crystal	space group	system	method	remark	result
Ca2Ni12P7	P-6	-	r²SCAN	-	nearest-neighbour bond length d(Ni–P) 2.14 angstrom; nearest-neighbour bond length d(Ca–P) 2.85 angstrom
thallous nitrite	P3_121	-	r²SCAN	-	Frohlich constant for electrons 5.48; polaronic binding energy of a conduction electron 132 meV; mean energy of the longitudinal polar phonons 22 meV
scandium zirconium oxide Sc3ZrO6	P2_1/m	T = 600 K	r²SCAN	metallic, and in good metals electrons carry most of the heat; the lattice part leaves out scattering by electrons, so may be too high	phononic part of the thermal conductivity 4.7 W/m·K; isotopically pure lattice thermal conductivity 4.7 W/m·K; phonon thermal conductivity for a grain size of 100 nm 4.0 W/m·K; lattice contribution to the thermal diffusivity 1.3 mm²/s; ρc_v 3.49 MJ/(m³ K); heat-capacity-weighted relative anharmonic linewidth (% of phonon frequency) 2.7
Na4Ga3Ge3O12(BH4)	P-43n	-	r²SCAN	-	average frequency weighted by the Na partial VDOS 188 cm^-1; average frequency weighted by the Ga partial VDOS 254 cm^-1; average frequency weighted by the Ge partial VDOS 303 cm^-1; average frequency weighted by the H partial VDOS 1274 cm^-1; average frequency weighted by the B partial VDOS 565 cm^-1; average frequency weighted by the O partial VDOS 473 cm^-1